Sb2Se2Te (space group R-3m), -1% uniaxial strain along [0001]
functional: HSE06+D3
calculated smallest direct gap: 0.818 eV
ΔE vs. the undeformed cell: 0.284 meV/atom
stress along the uniaxial loading direction (positive for tension): -0.272 GPa

YMnFeSi₂ (space group F222)
functional: PET-OMat-S (machine-learned potential)
atomic volume: 15.3 Å³ per atom

PuGe₃ (space group P4/mmm)
functional: DFT-PBEsol
atomic volume: 18.2 Å³ per atom

Ba3Sb2P4 (space group C2/c)
functional: DFT-PBEsol
atomic volume: 30.4 Å³ per atom

Ca₂Rh (space group I4/mmm)
functional: PET-OMat-S (machine-learned potential)
heat of formation: -0.29 eV per atom

Ba2Au4Zn3Ga (space group P-4m2)
functional: DFT-r2SCAN
average DOS within approximately ±0.2 eV of the Fermi level: 0.412 states/eV per atom

Ti₃TaMg₂C₂ (space group P3m1)
functional: GAM
atomic volume: 15.2 Å³ per atom

HfTiNi₂Si₂ (space group R3m), biaxially strained by -1% in the (0001) plane
functional: TM
hole conductivity effective mass (directional harmonic mean): 0.891 m₀
ΔE vs. the undeformed cell: 3.735 meV/atom
average in-plane stress (tensile positive): -3.525 GPa

YCo (space group Cmcm)
functional: DFT-r2SCAN
atomic volume: 20.0 Å³ per atom

MgGd₃O (space group R3̄m)
functional: DFT-PBEsol
average DOS within approximately ±0.4 eV of the Fermi level: 1.209 states/eV per atom
arithmetic mean of the Voigt and Reuss shear moduli: 42.49 GPa
modulus of elasticity (Hill average): 105.7 GPa
elastic tensor component C11: 126.0 GPa
elastic tensor component C12: 40.99 GPa
elastic tensor component C13: 40.04 GPa

ScNi₂Zn (space group P4/mmm), constrained to the TiNi₂Zn lattice
functional: DFT-HSE06
average DOS within approximately ±0.2 eV of the Fermi level: 0.346 states/eV per atom
average Fermi velocity: 5.777 10⁵ m/s
arithmetic mean of the Voigt and Reuss shear moduli: 52.44 GPa
modulus of elasticity (Hill average): 143.4 GPa
elastic tensor component C11: 208.3 GPa
elastic tensor component C12: 166.2 GPa

BaCdPt (space group P4/nmm)
functional: BLYP
heat of formation: -0.81 eV per atom

MgAl2O4 spinel (space group Fd-3m), -1.5% biaxial strain in the (110) plane, other dimensions held
functional: HSE06+BSE
refractive index at 589 nm including excitonic effects: 1.798
measured: unstrained MgAl2O4 (spinel, Fd-3m): refractive index 1.718 (at 589 nm, red gem spinel)

Na₄GaCl₅ (space group C2/m), biaxially strained by +2% in the (001) plane
functional: AK13
calculated smallest direct gap: 5.235 eV

Sb₂S₂Se (space group Pnnm)
functional: PET-OMAD-S+D3(BJ) (machine-learned potential)
arithmetic mean of the Voigt and Reuss shear moduli: 23.91 GPa
modulus of elasticity (Hill average): 60.71 GPa
highest phonon frequency at q = 0 for the cell used in the calculation: 245.3 1/cm
Poisson's ratio νH in the Hill approximation: 0.269
vL (polycrystal): 3.828 km s⁻¹
shear sound speed (polycrystalline): 2.151 km s⁻¹

Al₂F₃ (space group C2/m)
functional: DFT-r2SCAN
heat of formation: -2.69 eV per atom